Calculated properties

DFT-PBEsol run on Nb, (110) slab, about 12 Å thick, with Fe for the outermost Nb finished: magnetic moment = 0.92 μB/atom
DFT-PBE run on VPt3 (111) (No. 221), 13.6 Å film finished: magnetic moment = 0.26 μB/atom
DFT (LDA) run on VSnS4 (No. 12), free-standing 2D crystal, 2 layers (remark: doubtful: the cells may differ in a second way, such as a distortion that only some of them made, so their differences needn't come from the stated change) finished: magnetic moment = 0.09 μB/atom
DFT-PBEsol run on Ni (111) (No. 225), 6.0 Å film finished: magnetic moment = 0.65 μB/atom
DFT-r2SCAN run on Mn2AlSb, (100) slab, about 10 Å thick (on the ordered crystal's own axes), with As for the outermost Sb finished: magnetic moment = 1.58 μB/atom
DFT-PBE run on Fe (001) (No. 227), 6.1 Å film finished: magnetic moment = 2.61 μB/atom
WC+U run on Na2MnCl4 (No. 55) finished: magnetic moment = 0.71 μB/atom
DFT (LDA) run on RuCoGeSi (001) (No. 4), 4.7 Å film finished: magnetic moment = 0.22 μB/atom
WC run on CsCl-type TmZn finished: magnetic moment = 0.64 μB/atom
DFT-PBEsol run on NbTa2VSe8 (No. 2) (remark: not the ground state) finished: magnetic moment = 0.18 μB/atom
DFT-PBEsol run on MnSn2 (101) (No. 140), 4.1 Å film finished: magnetic moment = 0.96 μB/atom
DFT-PBE run on Fe3Sn (0001) (No. 194), 4.3 Å film finished: magnetic moment = 1.82 μB/atom